CsRbSn2 (C2/c); DFT (r2SCAN); formation energy from the elements: -0.39 eV per atom